First-principles data

We ran r²SCAN on La2Sc3 (space group R-3m) and found that its resistivity times mean free path along worst axis is 40.0 ×10⁻¹⁶ Ω m².

We ran r²SCAN on ScNb₂B₄ (scandium niobium boride) (space group Immm) and found that its resistivity times mean free path along worst axis is 29.2 ×10⁻¹⁶ Ω m².

We ran r²SCAN on intermetallic MgZrIr (space group Pnma) and found that its resistivity times mean free path along worst axis is 21.1 ×10⁻¹⁶ Ω m².

When RhGe₄P₄ (space group P1) is calculated with r²SCAN, the resistivity times mean free path along worst axis is 32.6 ×10⁻¹⁶ Ω m².

When Y4AuS2 (space group Cmcm) is calculated with r²SCAN, the resistivity times mean free path along worst axis is 54.2 ×10⁻¹⁶ Ω m².

When Na₂LiPt₂O₆ (sodium lithium platinum oxide) (space group C2/m) is calculated with r²SCAN, the resistivity times mean free path along worst axis is 172 ×10⁻¹⁶ Ω m² and the spin polarisation of current is -84 %.

When intermetallic U₂Rh₂Sn (space group P4/mbm) is calculated with r²SCAN, the resistivity times mean free path along worst axis is 35.8 ×10⁻¹⁶ Ω m².

When intermetallic Sr₆InGa₂ (space group Immm) is calculated with r²SCAN, the resistivity times mean free path along worst axis is 56.9 ×10⁻¹⁶ Ω m² and the spin polarisation of current is -25 %.

We ran r2SCAN+rVV10 on La₆RhTe₂ (lanthanum rhodium telluride) (space group P-62m) and found that its resistivity times mean free path along worst axis is 41.8 ×10⁻¹⁶ Ω m² and its spin polarisation of current is 22 %.

We ran r²SCAN on Zr4NiCu (space group Cmmm) and found that its resistivity times mean free path along worst axis is 19.0 ×10⁻¹⁶ Ω m².

We ran r²SCAN on intermetallic Ba₃CaZn₃ (space group Cmcm) and found that its resistivity times mean free path along worst axis is 42.1 ×10⁻¹⁶ Ω m².

We ran r²SCAN on intermetallic ErCuIn (space group P-62m) and found that its resistivity times mean free path along worst axis is 40.4 ×10⁻¹⁶ Ω m².

We ran r²SCAN on YCu5Al (space group Pnma) and found that its resistivity times mean free path along worst axis is 18.1 ×10⁻¹⁶ Ω m².

We ran r²SCAN on Rh₇Sn₃B₂ (rhodium tin boride) (space group Cmmm) and found that its resistivity times mean free path along worst axis is 60.8 ×10⁻¹⁶ Ω m².

When intermetallic Zr₃Zn (space group Pmma) is calculated with r²SCAN, the resistivity times mean free path along worst axis is 39.3 ×10⁻¹⁶ Ω m².

When intermetallic Ti₂RhZn (space group P4/mmm) is calculated with r²SCAN, the resistivity times mean free path along worst axis is 14.5 ×10⁻¹⁶ Ω m².

We ran r²SCAN on intermetallic Co₄Ga₃Al (space group P4/mmm) and found that its resistivity times mean free path along worst axis is 29.3 ×10⁻¹⁶ Ω m².

When La₂Pd₄ZnAs₃ (lanthanum palladium zinc arsenide) (space group P-4m2) is calculated with r²SCAN, the resistivity times mean free path along worst axis is 33.3 ×10⁻¹⁶ Ω m².

When Pd₃BiSb (palladium bismuth antimonide) (space group C2/m) is calculated with r²SCAN, the resistivity times mean free path along worst axis is 18.6 ×10⁻¹⁶ Ω m².

When Cu₂PtSe₄ (copper platinum selenide) (space group Imma) is calculated with r²SCAN, the resistivity times mean free path along worst axis is 37.4 ×10⁻¹⁶ Ω m².

We ran r²SCAN on SrLa3Mg4 (space group Pmmm) and found that its resistivity times mean free path along worst axis is 29.2 ×10⁻¹⁶ Ω m².

When Ta₂V₃Si (tantalum vanadium silicide) (space group R-3m) is calculated with r²SCAN, the resistivity times mean free path along worst axis is 13.0 ×10⁻¹⁶ Ω m².

When intermetallic MgGaAl (space group Pnma) is calculated with r²SCAN, the resistivity times mean free path along worst axis is 24.2 ×10⁻¹⁶ Ω m².

When intermetallic Sc₃RuZn₈ (space group P3m1) is calculated with r²SCAN, the resistivity times mean free path along worst axis is 31.8 ×10⁻¹⁶ Ω m².

We ran r²SCAN on intermetallic CuZn₃Ga (space group Cmcm) and found that its resistivity times mean free path along worst axis is 16.6 ×10⁻¹⁶ Ω m².

When intermetallic GdRh₅ (space group P6/mmm) is calculated with r²SCAN, the resistivity times mean free path along worst axis is 8.60 ×10⁻¹⁶ Ω m² and the spin polarisation of current is 2 %.

When Sr2Au3InGe4 (space group P-4m2) is calculated with r²SCAN, the resistivity times mean free path along worst axis is 38.6 ×10⁻¹⁶ Ω m².

When intermetallic SrAu₅Ga₂ (space group Immm) is calculated with r²SCAN, the resistivity times mean free path along worst axis is 19.4 ×10⁻¹⁶ Ω m².

When HfCoAs (hafnium cobalt arsenide) (space group Pnma) is calculated with r²SCAN, the resistivity times mean free path along worst axis is 260 ×10⁻¹⁶ Ω m².

When intermetallic La₅Co₂Al₃ (space group Cmcm) is calculated with r²SCAN, the resistivity times mean free path along worst axis is 39.7 ×10⁻¹⁶ Ω m².

We ran r²SCAN on intermetallic ZnInGa₂ (space group P2₁/m) and found that its resistivity times mean free path along worst axis is 10.2 ×10⁻¹⁶ Ω m².

We ran r²SCAN on Hf2Ti2N3 (space group C2/m) and found that its resistivity times mean free path along worst axis is 19.1 ×10⁻¹⁶ Ω m².